DFT results

Task: estimate the r2SCAN+rVV10 result for Ag_Ru in rutile RuO₂ (1 in every 8 substituted).
Answer: ΔE_sub 2.97 eV

Task: estimate the r²SCAN result for the (11-20) surface of TlMnSbI6 in P312 (7.5 Å film).
Answer: γ_surf 0.08 J m⁻²

Q: What does r²SCAN give for the (101) surface of Ba3Mg2 in P4/mmm (8.4 Å film)?
A: The γ_surf is 0.48 J m⁻².

Task: estimate the HISS result for the (1 0 0) CoPSe surface in P2₁/c (film 11.1 angstroms in thickness).
Answer: calculated min. direct gap 1.671 eV

Task: estimate the PBEsol result for the (1 0 0) HfTiZnGa surface in I-4m2 (film 8.2 angstroms in thickness).
Answer: mean density of states in a window of roughly ±0.2 eV centred on E_F 1.042 states/eV per atom

Task: estimate the PET-MAD-S 1.6 (machine-learned potential) result for Ba4SbBr5 in C2/m.
Answer: lowest zone-center optical phonon frequency (negative if imaginary) 27.59 cm^-1

Task: estimate the r²SCAN result for the (0001) VCo₃ surface in P6₃/mmc (film 12.0 angstroms in thickness) (remark: doubtful).
Answer: E_vac − E_F 4.93 eV

Task: estimate the r²SCAN result for Ba₂PdAu₆Si in R-3m.
Answer: mean density of states in a window of roughly ±0.2 eV centred on E_F 0.387 states/eV per atom

Q: What does HSE06 give for a neutral O interstitial in Sc3Al3WO12 in R3 (38-atom cell, from the pure elements) (remark: doubtful: it includes the strain energy of another functional's geometry)?
A: The E_form is 3.46 eV.

Task: estimate the PBEsol result for the (1 1 0) KIn₂ClBr₂ surface in I4/mmm (film 12.9 angstroms in thickness).
Answer: CBM depth below vacuum 2.61 eV

Q: What does HSE06 give for the (11-20) InAl₂PSb₂ surface in P3m1 (film 8.5 angstroms in thickness)?
A: The calculated E_gap is 1.43 eV.

Task: estimate the r2SCAN+rVV10 result for Ge_Ga in InGa₂Al₃P₆ in P-4m2 (1 in every 4 substituted).
Answer: calculated width of the largest electronic gap close to E_F 1.261 eV and calculated occupied-unoccupied gap 0.000 eV

Q: What does r²SCAN give for Sc_V⁰ in ScV₂Ga₄ in I4/mmm (28-atom supercell, referenced to the pure elements) (remark: doubtful: the cells may be in different spin or electronic states, so their differences needn't come from the stated change)?
A: The E_form is -0.45 eV.

Task: estimate the r²SCAN result for Cu₇Ge in Immm.
Answer: lattice constant a 5.117 Å, lattice parameter b 5.115 Å, unit-cell edge length c 7.254 Å, ρ 9.051 g/cm^3, average distance from each atom to its closest neighbor 2.558 Å and average distance d_avg from Ge to the 12 nearest atoms 2.560 Å

Q: What does mBEEF give for the (11-20) RbCrSe₂ surface in R-3m (film 5.7 angstroms in thickness)?
A: The E_vac − E_F is 3.68 eV.

Q: What does MACE-MPA-0 (machine-learned potential) give for In₃Bi₃Te₅Se in Cm?
A: The bulk modulus K is 26 GPa.